Calculated properties

silver zinc tin sulfide (Ag2ZnSnS4) (#121) by r2SCAN+rVV10, averaged at 300 K → avg. mh* 0.86 m_0
copper indium sulfide (Cu2InS3) (#43), (010)-oriented surface by r²SCAN → surface energy γ 0.54 J/m^2
AlSb2Te2BrCl4 (#15) by a fit to the RPA's screening (on r2SCAN's bands) → inverse screening length 1.14 Å⁻¹
Cu2Mg3O2(AsO4)2 (P-1) by r2SCAN+U → shear modulus of elasticity 38.7 GPa, elastic modulus 97.9 GPa
HfTe4Cl6 (P-1) by the Bethe-Salpeter equation for an X-ray absorption spectrum (on r2SCAN's bands) (remark: at one of Cl's 3 sites) → BSE absorption cross-section at the first Cl K-edge peak 0.12 Mb
perovskite CaMoO3 by r2SCAN+U+rVV10 → net magnetic moment μ 0.00 μB/atom
ordered In1.5Ga0.5O3 (#148) by AMSET without the carriers' screening of phonons (r2SCAN's bands fitted to HSE06's, with spin-orbit coupling) → relative contribution of polar optical phonons to electron scattering in the pure crystal at 900 K 99 %, n-type power factor anisotropy at 900 K (AMSET, best-axis peak over worst-axis value at the same doping) 1.1, AMSET power factor at 900 K and optimal electron doping along the most favourable axis 3.0 μW/(cm K²), n-type electrical conductivity from AMSET at a carrier density of 10¹⁹ cm⁻³ and T = 900 K 38 S/cm, electron mobility at n = 10¹⁹ cm⁻³ and 900 K (AMSET) 23 cm²/Vs
Mg2Sn2AsP3 (#5) by HSE06+D3 → net magnetic moment μ 0.00 μB/atom
ordered Sc0.5Al0.5N (#33) by an optimally tuned hybrid → calculated bandgap energy 4.66 eV
niobium rhenium nitride (Nb4Re2N) (#227) by r²SCAN → current spin polarization P (majority minus minority) 0.00 %, smallest principal plasma frequency 2.59 eV, maximum plasma frequency over all directions 2.59 eV, ρλ product 16.2 10⁻¹⁶ Ω m², resistivity–mean free path product along the most favorable axis 16.2 10⁻¹⁶ Ω m², resistivity–mean free path product along the least favorable axis 16.2 10⁻¹⁶ Ω m²
L12 MnPd3 (#221), (110)-oriented surface by r²SCAN → surface energy γ 1.76 J/m^2
HfCoGe (Pnma) by r²SCAN → bulk modulus K 164 GPa